Computed values

crystal; symmetry; system; theory; remark; result
monoclinic Cd3Zn5S5Se3; Pm, no. 6; bismuth atom occupying a selenium lattice site (BiSe) (next to 3 Cd and 1 Zn), 1/6 substitution; DFT-PBEsol; doubtful; "net spin moment of the cell 0.109 μB; largest spin moment on one atom 0.025 μB"
K2SrSnBr6; R3; neutral Br vacancy (site 1 of 2), 30-atom cell; HLE17; -; "net spin moment of the cell 1.03 μB; largest spin moment on one atom 0.378 μB"
orthorhombic FrAgS; Cmcm, no. 63; neutral vacancy on the francium sublattice (VFr), 24 atoms/cell; r²SCAN50; doubtful; "net spin moment of the cell 0.000 μB; largest spin moment on one atom 0.000 μB"
Ca2MnI6; -; copper atom occupying a manganese lattice site (CuMn) in a sheet, 1/4 substitution; DFT-r2SCAN; -; "net spin moment of the cell 16 μB; largest spin moment on one atom 4.665 μB"
tetragonal CdHg2S3; I-4m2, no. 119; neutral vacancy on the mercury sublattice (VHg), 30 atoms/cell; mBEEF; doubtful: the moment doesn't fit the electron count, so bands are partly filled on this k-mesh; "net spin moment of the cell 0.874 μB; largest spin moment on one atom 0.061 μB"
orthorhombic Ru7CoAl8; Cmmm, no. 65; iron atom occupying a ruthenium lattice site (FeRu) (site 1 of 4), 1/14 substitution; DFT-PBEsol; doubtful; net spin moment of the cell 2.099 μB
tetragonal PrSF; P4/nmm, no. 129; oxygen atom occupying a fluorine lattice site (OF), x_O = 25%; DFT-HSE06; doubtful; "net spin moment of the cell 7.519 μB; largest spin moment on one atom 1.883 μB"
HP2-SiS2; -; rhodium atom occupying a silicon lattice site (RhSi) (site 3 of 3), 1/12 substitution; DFT-r2SCAN; -; "net spin moment of the cell 1 μB; largest spin moment on one atom 0.461 μB"